## hydroxylated low-cristobalite SiO2(101) with 4.9 non-geminal silanols per nm², etch step (*O)3Si(OH) + HF(g) + NH3(g) → (*O)2SiF(OH) + *OH + NH3(g) (HF breaking the Si-O back bond, with NH3 as the proton's relay), 1.63 nm² surface cell
r2SCAN+rVV10 results
remark: not checked against measurements; the product is barely a minimum
reaction energy (from the separated reactants to the adsorbed products, before desorption): -0.72 eV

## splitting of surface-bound SiCl3 into surface-bound SiCl2 and one chlorine adatom on the molybdenum/silicon-terminated (110) face of tetragonal MoSi2
RPBE//rev-vdW-DF2 results
remark: not checked against measurements
reaction energy (each species adsorbed separately): -0.32 eV